Calculations on Cd2TeSe in R3m with r²SCAN+rVV10 and r²SCAN yield a highest electromechanical coupling k² in the thickness-shear mode of 1.0 %, a maximum effective transverse piezoelectric stress constant of a clamped thin film of 0.16 C/m² and a highest figure of merit for piezoelectric energy harvesting of 0.3 GPa. Calculations on B4C in Cm with r2SCAN yield a highest electromechanical coupling k² in the thickness-shear mode of 0.7 %, a maximum effective transverse piezoelectric stress constant of a clamped thin film of 0.27 C/m² and a highest figure of merit for piezoelectric energy harvesting of 1.0 GPa. With r2SCAN, we obtain for RbBrO3 in R3m a highest electromechanical coupling k² in the thickness-shear mode of 10.6 %, a maximum effective transverse piezoelectric stress constant of a clamped thin film of 0.16 C/m² and a highest figure of merit for piezoelectric energy harvesting of 0.45 GPa. Calculations on Ba₃SrSi₂ in #26 with r2SCAN yield a highest electromechanical coupling k² in the thickness-shear mode of 0.7 %, a maximum effective transverse piezoelectric stress constant of a clamped thin film of 0.23 C/m² and a highest figure of merit for piezoelectric energy harvesting of 0.18 GPa. With r2SCAN, we obtain for CoSi₃P₃ in #4 a highest electromechanical coupling k² in the thickness-shear mode of 0.0 %, a maximum effective transverse piezoelectric stress constant of a clamped thin film of 0.08 C/m² and a highest figure of merit for piezoelectric energy harvesting of 0.03 GPa. With r²SCAN+U and HSE06, we obtain for sodium manganese silicate in #7 a highest electromechanical coupling k² in the thickness-shear mode of 17.9 %, a maximum effective transverse piezoelectric stress constant of a clamped thin film of 0.87 C/m² and a highest figure of merit for piezoelectric energy harvesting of 12.8 GPa. With r²SCAN+rVV10 and r²SCAN, we obtain for Hg₂GeSe₄ in #82 a highest electromechanical coupling k² in the thickness-shear mode of 4.7 %, a maximum effective transverse piezoelectric stress constant of a clamped thin film of 0.41 C/m² and a highest figure of merit for piezoelectric energy harvesting of 1.2 GPa. Calculations on potassium calcium carbonate fluoride in #187 with r2SCAN yield a highest electromechanical coupling k² in the thickness-shear mode of 2.5 %, a maximum effective transverse piezoelectric stress constant of a clamped thin film of 0.36 C/m² and a highest figure of merit for piezoelectric energy harvesting of 1.7 GPa.